| Compound | System | Method | Remark | Result |
|---|---|---|---|---|
| ZnCl adsorbed on Ru(0001) | - | rev-vdW-DF2 | some starts fell apart, so it may be short-lived | shortest bond from adsorbate Zn to surface Ru 2.67 Å; Zn-Cl bond length within the adsorbate 2.12 Å |
| ZnMe2 adsorbed on bare RuAl(110) | coverage 1.00 × 10¹⁴ cm⁻², molecular state | r2SCAN+rVV10 | at best metastable, as a reacted form is lower in r2SCAN+rVV10 | shortest bond from adsorbate Zn to surface Ru 2.50 Å; largest change in Zn-C bond length on adsorption 0.080 Å |